Computed values

Q: What does WC give for Ga6Al2P7As (P3m1) (+2.25% biaxial strain in the (0001) plane, other dimensions held)?
A: The computed minimum direct band gap is 0.984 eV.

Q: What does PBE+U give for RbCrTi3O8 (Cm)?
A: The unit-cell edge length a is 14.41 Å, the unit-cell parameter b is 3.020 Å, the length of lattice vector c is 10.20 Å and the β (conventional cell) is 134.6 degrees.

Q: What does PBE+D3(BJ) give for Ga2TeSe (P-3m1) (-1.5% uniaxial strain along [1-100])?
A: The average transverse strain is 0.341 %.

Task: estimate the GW (G0W0@PBE) result for 1T-stannic selenide.
Answer: computed minimum direct band gap 1.327 eV
Measurements on SnSe2 (P-3m1) find a smallest direct gap of 1.97 eV (CdI2 type, single crystal, 77 K, allowed direct transitions, optical absorption edge).

Task: estimate the DFT (PBEsol) result for NiAs-type AuSn.
Answer: unit-cell edge length a 4.328 Å, length of lattice vector c 5.560 Å, volumetric mass density 11.63 g/cc and nearest-neighbor distance averaged over all atoms 2.820 Å
In experiments on it, a = 4.322, c = 5.522 Å (B8_1) and the density is 11.833 g/cm³ (287.8 K, specific gravity of alloy at this composition).

Task: estimate the DFT (PBE) result for Hf2ZrNbO8 (Pmm2) (-1.2% biaxial strain in the (010) plane) (remark: doubtful).
Answer: mean density of states in a window of roughly ±0.4 eV centred on EF 0.260 states/eV per atom

Task: estimate the DFT (PBEsol) result for Ba₂CoCuO₆ (P3̄m1, no. 164) (-4.5% uniaxial deformation along [0001], cell otherwise fixed).
Answer: magnetic moment per atom 0.00 μB/atom

Task: estimate the DFT (PBEsol) result for FeCoB (Ima2, no. 46) (under biaxial strain of -1.5% in the (001) plane).
Answer: computed energy gap 0.00 eV